DFT results

HSE06 run on ScBiTe3, neutral Sc-on-Bi antisite in a sheet, 35-atom cell, from the pure elements finished: defect formation enthalpy ΔHf = -3.05 eV
HSE06 run on CaInZn (P6̄2m, hexagonal), (101̄0) surface, film thickness 6.3 Å finished: work function = 2.87 eV
PBEsol run on Hf₂IrSi₂, (100) thin film, film thickness ~8 Å, plane indexed on the ordered lattice, Co replacing the outermost Ir atoms finished: net spin moment = 0.05 Bohr magnetons per atom
r²SCAN run on O₇V₂Zr (Pa3̄, cubic), titanium-on-zirconium substitution, substituted fraction x = 1/4 finished: substitutional energy = 1.47 eV
vdW-DF-C09 run on Au₃In₃PdSn₂ (P3m1, trigonal), neutral indium vacancy (4-fold site), 36-atom supercell, elemental reference states (remark: doubtful: it includes the strain energy of another functional's geometry) finished: defect formation enthalpy ΔHf = 1.01 eV
PBEsol run on ZrV3Mo2Ge4 (Amm2) finished: density of states N(E) averaged over approximately EF ± 0.4 eV = 0.825 states/eV per atom, modulus of rigidity (Hill average) = 91.17 GPa, E_VRH = 234.5 GPa, largest normal-mode wavenumber at the simulation cell's Brillouin-zone center = 325.4 1/cm, mixing enthalpy with respect to P4/mbm V₂MoGe₂ and P4/mbm Zr₂MoGe₂ = 46.64 meV per atom, Hill-averaged Poisson ratio = 0.286
LDA run on HfNi₂Si₂Ti (R3m, rhombohedral), (112̄0) surface, film thickness 7.9 Å (remark: doubtful: it includes the strain energy of another functional's geometry) finished: surface formation energy = 2.65 J/m²
rev-vdW-DF2 run on MoNbS₃Se (P1, triclinic) finished: density of states N(E) averaged over approximately EF ± 0.4 eV = 0.538 states/eV per atom
PBEsol+SOC run on Si₂Ti (P3₂12, trigonal), rhenium-on-titanium substitution, substituted fraction x = 1/9 finished: density of states N(E) averaged over approximately EF ± 0.4 eV = 0.352 states/eV per atom
r²SCAN run on Y2MnSi2 (C2/m), neutral Si vacancy (next to 3 Mn, 1 Si and 5 Y), 30-atom cell, from the pure elements finished: defect formation enthalpy ΔHf = 3.11 eV
HSE06 run on AuInSc (P6̄m2, hexagonal), (112̄0) surface, film thickness 9.3 Å finished: computed band gap = 0.00 eV
MACE-MPA-0 (machine-learned potential) run on Al₁₂W (Im3̄, cubic), vanadium-on-tungsten substitution, substituted fraction x = 1/4 finished: substitutional energy = -0.25 eV
HSE03 run on CoRh2SeS3 (R-3m) finished: computed band gap = 0.00 eV
MS-PBEl run on LaCrOSe2 (C2/m), Pt substituting for Cr (12-fold site), 1 in 6 finished: density of states N(E) averaged over approximately EF ± 0.4 eV = 0.152 states/eV per atom, near-EF spin polarization = 3.15 %, cell spin magnetic moment = 15.58 μ_B, largest local magnetic moment (spin contribution) = 3.047 μ_B
PET-OMat-S (machine-learned potential) run on Ir₂PdSn₄ (R3̄m, rhombohedral), lead-on-tin substitution (6-fold site), substituted fraction x = 1/16 finished: substitutional energy = 0.64 eV
r²SCAN run on CoNi₂Ta (I4̄m2, tetragonal), (100) surface, film thickness 9.1 Å finished: computed band gap = 0.00 eV
PBEsol run on RbKC2 (Pnma), (010) surface, 14.3 Å film finished: surface formation energy = 0.26 J/m²
HSE06+D3(BJ) run on AlClS (C2/m, monoclinic), selenium-on-sulfur substitution, substituted fraction x = 1/12 finished: computed width of the largest electronic gap close to EF = 4.826 eV, computed gap between the highest occupied and lowest unoccupied levels = 4.826 eV
r²SCAN run on SiO2 (P212121) finished: me* = 0.54 mₑ [lab value: SiO2 (amorphous): electron mass 0.5 m_e (film, tunnelling effective mass, thermally grown thin oxide, Fowler-Nordheim tunnelling)]
r2SCAN+rVV10 run on AsCa₂Cu₂Sb (P6̄m2, hexagonal), (112̄0) surface, film thickness 8.6 Å finished: surface formation energy = 1.11 J/m²
PBEsol run on H₃Na₂Rb (Immm, orthorhombic) finished: computed smallest direct gap = 2.973 eV
HSE06 run on Ag₂FrKTe₂ (P3̄m1, trigonal), bismuth-on-tellurium substitution, substituted fraction x = 1/8 (remark: doubtful: it includes the strain energy of another functional's geometry) finished: substitutional energy = 2.19 eV
r2SCAN-L run on Ta4CoP (I422), C substituting for P, 1 in 4 (remark: doubtful: it includes the strain energy of another functional's geometry) finished: substitutional energy = 2.66 eV
PBEsol run on SrPb2Ti3O9 (Pm), Nb substituting for Ti (site 2 of 3), 1 in 6 finished: substitutional energy = 1.45 eV